Task: estimate the r2SCAN-L result for CsRbSn$_{2}$O$_{3}$ (space group R-3m, #166).
Answer: hole mass (harmonic mean over directions) 0.279 m_e

Q: What does r2SCAN meta-GGA give for RbNaAuBi (space group Ama2, #40) (remark: doubtful)?
A: The hole mass (harmonic mean over directions) is 0.543 m_e.

Q: What does r2SCAN+D4 give for In$_{3}$GaAl$_{2}$As$_{6}$ (space group P3m1, #156)?
A: The hole mass (harmonic mean over directions) is 0.140 m_e.

Task: estimate the GGA-PBEsol result for RbLiNa$_{2}$SeS (space group Imm2, #44).
Answer: hole mass (harmonic mean over directions) 0.769 m_e

Q: What does GGA-PBEsol give for Na$_{3}$LiBe$_{2}$S$_{4}$ (space group Cm, #8) (remark: doubtful)?
A: The hole mass (harmonic mean over directions) is 2.037 m_e.

Task: estimate the r2SCAN+D4 result for Ag$_{2}$ZnSiS$_{4}$ (space group Pmn2$_{1}$, #31).
Answer: hole mass (harmonic mean over directions) 1.034 m_e

Q: What does r2SCAN-L give for Ba$_{3}$Y$_{2}$S$_{6}$ (space group I4/mmm, #139)?
A: The hole mass (harmonic mean over directions) is 0.759 m_e.

Task: estimate the HSE06 hybrid DFT result for ScInGaAl$_{3}$P$_{6}$ (space group P3, #143).
Answer: hole mass (harmonic mean over directions) 0.708 m_e, shear modulus (Hill average) 34.05 GPa, Young's modulus (Hill average) 89.61 GPa, highest zone-centre vibration of the computed cell 413.6 cm⁻¹, energy of mixing from In2GaAl3P6 and Sc2GaAl3P6 in the P31m structure 1.825 meV/atom and Poisson's ratio (Hill average) 0.316

Task: estimate the GGA-PBEsol result for AgCd$_{2}$InSe$_{4}$ (space group I-42m, #121) (remark: doubtful: the gap is so narrow that the bands may be inverted).
Answer: hole mass (harmonic mean over directions) 0.083 m_e

Q: What does HLE17 give for Rb2Ag2HfS4 (space group C222)?
A: The hole mass (harmonic mean over directions) is 1.123 m_e.

Task: estimate the mTASK result for Cu2AlInSeSTe2 (space group P1).
Answer: hole mass (harmonic mean over directions) 0.398 m_e

Q: What does r2SCAN meta-GGA give for Mg$_{2}$AlTaO$_{6}$ (space group Fm-3m, #225) (remark: doubtful)?
A: The hole mass (harmonic mean over directions) is 1.376 m_e.